Simulation summary

A two-dimensional (2D) nanosheet of TiCdBrCl5 was studied in HSE03 (remark: doubtful: it includes the strain energy of another functional's geometry), where its enthalpy of mixing from the two-dimensional end members CdTiCl6 and CdTiBr6 of the same structure type equals -0.766 meV atom⁻¹.
A thin film exposing the (001) face of Mo (thickness ~8 Å, Au replacing the outermost Mo atoms) was studied in PBE, where its mean nearest-neighbour distance equals 2.765 Å, its separation of the outermost nuclei along the surface normal equals 6.623 Å and its substituent–host NN distance in the slab equals 2.868 Å.